Calculated properties

1. gaseous SeH(SMe)⁺, doublet, cation of: hydrido(methanethiolato)selenium: ωB97X-D3(BJ) distance between the central Se atom and a coordinating H atom 1.472 Å, distance between Se and S 2.110 Å, H-Se-S bond angle 92 °